DFT results

According to PET-OMAD-S (machine-learned potential), PdTiSi₂ [P2₁/m, No. 11] (+2.4% biaxial strain in the (100) plane) has a ΔE vs. the undeformed cell of 0.403 meV per atom and a ⟨σ_∥⟩ (tension positive) of 0.619 GPa.